Computed values

Crystal	Case	Theory	Remark	Bader charge of the reacting N atom at the transition state [e]	Bader charge of the reacting H atom at the transition state [e]	Bader charge of the reacting Mo atom at the transition state [e]	Bader charge of the reacting Cl atom at the transition state [e]
amorphous Si3N4 with 4.3 NH2 and 4.3 NH per 100 Å² of surface	reaction N-H* + MoO2Cl2 → N-MoO2Cl* + HCl at a full inhibitor layer of dichlorodimethylsilane (bound by SiMe2Cl2 + H* → SiC2H6Cl* + HCl; 2.6 per nm²), slab cell with a surface area of 1.16 nm²	r2SCAN+rVV10	one patch of a glass that a learned potential made; the slab has a lower form	-1.67	0.39	2.53	-0.44